When the aqueous cleavage of the Si-O bond of Si(CH3)(OH)2-OH (a cluster model of a low-k organosilicate) by HF with H3O⁺ (3 further explicit waters, etchant at 1 mol/L, its parts already together, associative path) is calculated with ωB97M-V/SMD//B3LYP-D4 (remark: this method missed its lab check; in ωB97M-V/SMD it lies below a neighboring minimum, so is no barrier from that side), the G(TS2) − G(separated reactants) for the Si–O bond-breaking step at 25 °C is 18.2 kJ mol⁻¹. When gaseous SiMe2(OSiMe3)2 (name: octamethyltrisiloxane) is calculated with binary-encounter-Bethe (BEB) theory on Hartree-Fock orbitals with an ωB97M-V threshold, the maximum total electron-impact ionization cross section is 33.7 Å². When the reaction cyclo[CH2CH2CH2CH2CH2]* → cyclo[CH2CH2CH2CH2CH]* + H* on Ru(10-15) is calculated with RPBE//rev-vdW-DF2, the saddle-point energy with respect to the gaseous reactant is 0.64 eV. When the gas-phase ion-pair formation e⁻ + GaF2(NH2) → GaF2⁻ + NH2⁺ + e⁻ is calculated with PBE0-D3(BJ)//ωB97X-D3(BJ) (remark: not checked against measurements), the thermochemical threshold Eth(0 K) is 11.88 eV.